DFT results

RuCoSi₂ [#4], (001) facet, 13.7 Å film
functional: DFT (PBE)
remark: doubtful: it includes the strain energy of another functional's geometry
γ_surf: 1.9 J/m2

lithium chloride (LiCl) [#186], (112̄0) facet, 7.9 Å film
functional: PBE+D3(BJ)
valence band maximum below the vacuum level: 7.6 eV

WMo [#65], (100) facet, 9.5 Å film
functional: DFT (PBEsol)
density of states within about 0.2 eV of the Fermi energy: 1.036 states/eV per atom

1T-niobium disulfide [#164], point defect Va(S)×, under +1% of biaxial strain in the (0001) plane, 27-atom cell
functional: DFT (PBE)
density of states within about 0.4 eV of the Fermi energy: 0.432 states/eV per atom